Calculated properties

We ran PBEsol on TaVC2 (Pmmn) and found that its volume per atom is 9.9 A^3/atom.

When Pd2Ta5 (I4/mmm, tetragonal) is calculated with r2SCAN, the a-axis lattice constant is 3.285 Å, the c is 22.15 Å, the ρ_calc is 15.53 g/cm3, the mean nearest-neighbor separation is 2.769 Å, the shortest Pd–neighbor distance in the first coordination shell is 2.711 Å and the longest Pd–X distance (X = first-shell neighbor) is 3.285 Å.

When YTiAl4 (F-43m) is calculated with WC, the volume per atom is 17.8 A^3/atom.

When NbTa2K3O9 (Cmmm, orthorhombic) is calculated with HSE06, the formation energy per atom is -2.69 eV atom⁻¹.

We ran LDA on Zr3S2Se4 (R3, rhombohedral) (at 1 GPa) and found that its calculated minimum direct energy gap is 1.014 eV.

When PdBa2Ge (Amm2, orthorhombic) is calculated with r2SCAN+SOC, the N(E) within ~0.2 eV of EF is 0.456 states/eV per atom and the ⟨vF⟩ is 3.279 10⁵ m/s.

We ran r2SCAN on FeBaTeO6 (P312, trigonal) and found that its c is 5.780 Å and its ρ_calc is 5.175 g/cm3.

When Co2TaMg (P4/mmm, tetragonal) (+1.6% biaxial strain in the (001) plane, other dimensions held) is calculated with PET-OMat-S (machine-learned potential) (remark: without LO-TO splitting), the highest optical phonon frequency at Γ is 278 cm⁻¹.